At the GGA-PBE level, cobalt antimony sulfide (P2_13, No. 198) (uniaxially strained by -1.5% along [001], zero transverse strain) shows an E_strain of 3.164 meV atom⁻¹ and a uniaxial stress (tension positive) of -3.987 GPa. At the r2SCAN+rVV10 level, Y2Bi2NCl (P3m1, No. 156) shows a formation enthalpy of -0.90 eV/atom.